r²SCAN gives interstitial Li at the core of the 30° Shockley partial dislocation with As core atoms in BAs in F$\bar{4}$3m (Burgers vector 1/6⟨112⟩, line along ⟨110⟩, glide plane (111), core structure: glide set, with its core atoms paired along the line, one defect per 13.5 Å of line) a distance from Li to its nearest atom (at the core, charge -1) of 2.26 Å, a Löwdin charge of Li (at the core, charge -1) of 0.78 e, a distance of its best site from the core's centre (charge -1) of 0.3 Å and an excess Voronoi volume of its best site in the clean core (charge -1) of 8.2 %. r²SCAN gives Li interstitial at the P core of the perfect 60° dislocation in InP in F$\bar{4}$3m (Burgers vector 1/2⟨110⟩, line along ⟨110⟩, glide plane (111), core structure: glide set, with a 5/7 ring and a single period, one defect per 16.7 Å of line) a distance from Li to its nearest atom (in the bulk, charge +1) of 2.54 Å and a Löwdin charge of Li (in the bulk, charge +1) of 0.75 e.